Calculated properties

Formula	System	Method	Remark	Result
am-Al$_2$O$_3$ with a surface OH concentration of 7.2 per nm²	surface Al atom (bonded to 2 O, and to 2 F of the adsorbate; 0.5 Å below the adsorbate-free surface's top heavy atom) beside reacted F2 (split into 2 × F (on Al)), adsorption density 0.90 nm⁻²	r2SCAN ΔSCF on r2SCAN+rVV10 geometries	its lab check passed, but had no case like this; one small patch, and a learned potential made the glass; the surface is metastable, as it has a lower form; its calibration, in a metal, may not carry over; other products may be lower	Al 2p3/2 core-level binding energy (CLBE, from the surface's pre-adsorption vacuum level, aligned to one measured peak) 80.10 eV
clean RuAl(110)	Al atom (bonded to 3 C, and to 2 Ru and Al of the surface) of intact adsorbed AlMe3, adsorption density 1.00 nm⁻²	PBEsol ΔSCF on r2SCAN+rVV10 geometries	its lab check passed, but had no case like this; its calibration, in a metal, may not carry over	BE(Al 2p3/2) relative to the Fermi edge with single-line experimental calibration 72.72 eV
gaseous aluminium tribromide (AlBr3)	Al atom (bonded to 3 Br), free molecule	HSE06 ΔSCF on r2SCAN+rVV10 geometries	its lab check passed, but lacked some of these elements; its calibration, in a metal, may not carry over	Al 2p3/2 BE (vs. E$_{vac}$, one-point calibration to experiment) 82.28 eV
clean Al(111) surface	surface Al atom (bonded to 6 Al, and to Cl of the adsorbate; 0.4 Å above the adsorbate-free surface's top heavy atom) beside reacted HCl (split into Cl (on Al) and H (on Al)), adsorption density 0.91 nm⁻²	RPBE ΔSCF on r2SCAN+rVV10 geometries	its lab check passed, but had no case like this; other products may be lower	BE(Al 2p3/2) relative to the Fermi edge with single-line experimental calibration 73.01 eV; ΔBE(Al 2p3/2) vs. the substrate peak 0.36 eV
hydroxylated α-cristobalite SiO$_2$(101) (single silanols, 4.9 OH/nm²)	Al atom (bonded to 3 C, and to O of the surface) of intact adsorbed AlEt3, adsorption density 0.61 nm⁻²	r2SCAN ΔSCF on r2SCAN+rVV10 geometries	its lab check passed, but had no case like this; its calibration, in a metal, may not carry over	Al 2p3/2 core-level binding energy (CLBE, from the surface's pre-adsorption vacuum level, aligned to one measured peak) 77.53 eV
clean AlN(10-10)	surface Al atom (bonded to 3 N, and to O of the adsorbate; 0.1 Å above the adsorbate-free surface's top heavy atom) beside intact adsorbed acetylacetone (enol), adsorption density 1.08 nm⁻²	HSE06 ΔSCF on r2SCAN+rVV10 geometries	its lab check passed, but had no case like this; its calibration, in a metal, may not carry over; at best metastable, as a reacted form is lower	Al 2p3/2 core-level binding energy (CLBE, from the surface's pre-adsorption vacuum level, aligned to one measured peak) 78.34 eV
clean NiAl(110)	surface Al atom (bonded to 6 Ni and 4 Al, and to O of the adsorbate; 0.1 Å above the adsorbate-free surface's top heavy atom; one of 2 alike) beside intact adsorbed W(CO)6, adsorption density 1.08 nm⁻²	PBEsol ΔSCF on r2SCAN+rVV10 geometries	its lab check passed, but had no case like this; its calibration, in a metal, may not carry over; at best metastable, as a reacted form is lower	BE(Al 2p3/2) relative to the Fermi edge with single-line experimental calibration 72.99 eV
gaseous tris(dimethylamido)aluminium dimer ([Al(NMe2)3]2)	Al atom (bonded to 4 N; one of 2 alike), free molecule	RPBE ΔSCF on r2SCAN+rVV10 geometries	its lab check passed, but lacked some of these elements; its calibration, in a metal, may not carry over	Al 2p3/2 BE (vs. E$_{vac}$, one-point calibration to experiment) 78.31 eV
gaseous (ethyldimethylamine)trihydridoaluminium (AlH3(NEtMe2))	Al atom (bonded to 3 H and N), free molecule	RPBE ΔSCF on r2SCAN+rVV10 geometries	its lab check passed, but lacked some of these elements; its calibration, in a metal, may not carry over	Al 2p3/2 BE (vs. E$_{vac}$, one-point calibration to experiment) 78.38 eV
Ir(111) surface with a 1/4 ML (2×2) oxygen overlayer in fcc hollow sites	Al atom (in CH3Al; bonded to C, and to O and 2 Ir of the surface) of reacted AlHMe2 (split into CH3Al (on Ir and O), H (on Ir) and CH3 (on O)), adsorption density 0.98 nm⁻²	RPBE ΔSCF on r2SCAN+rVV10 geometries	its lab check passed, but had no case like this; its calibration, in a metal, may not carry over; other products may be lower	BE(Al 2p3/2) relative to the Fermi edge with single-line experimental calibration 72.66 eV
Si(100)-(2×1) with the dangling bond of every dimer atom saturated by one Cl	Al atom (in C4H10AlO; bonded to O and C, and to Cl of the surface) of reacted AlMe2(OiPr) (split into C4H10AlClO (with Cl from the slab, with no bond to the surface) and CH3 (on Si)), adsorption density 0.85 nm⁻²	HSE06 ΔSCF on r2SCAN+rVV10 geometries	its lab check passed, but had no case like this; its calibration, in a metal, may not carry over; other products may be lower	Al 2p3/2 core-level binding energy (CLBE, from the surface's pre-adsorption vacuum level, aligned to one measured peak) 79.60 eV